Simulation summary

Crystal  Space group  Method  Remark  Calculated G0W0+BSE optical gap [eV]
ZrGeO4  I41/a  G0W0 with the Bethe-Salpeter equation (from r²SCAN)  estimated for the indirect exciton, with the direct one at 5.78 eV  5.63